Simulation summary

* clean TiN(100) versus NH$_2$/NH-terminated amorphous Si$_3$N$_4$ (4.3 and 4.3 nm⁻², respectively), initial uptake of tricarbonyl(1,3-cyclohexadiene)ruthenium after the inhibitor butanal (100 Pa; a full layer wherever it stays), 10 Pa precursor partial pressure: transition-state theory on optB88-vdW//r2SCAN+rVV10 (no better than guessing on published processes) (remark: r2SCAN+rVV10 missed its lab check on sticking probabilities; first steps on ideal surfaces, not a film's selectivity; one patch of a glass that a learned potential made; the slab has a lower form; this approach missed its lab check on selectivity; uptake on TiN(100) may be too low) log₁₀ of the uptake-rate ratio of TiN(100) to Si$_3$N$_4$ at 150 °C -42.2, log₁₀ of the uptake-rate ratio of TiN(100) to Si$_3$N$_4$ at 250 °C -34.5, log₁₀ of the uptake-rate ratio of TiN(100) to Si$_3$N$_4$ at 350 °C -29.3